Calculated properties

compound & space group & functional & calculated band gap of the monolayer [eV] \\
\hline
monoclinic Ga2AlTe3 & C2/m & DFT-HSE06 & 2.13 \\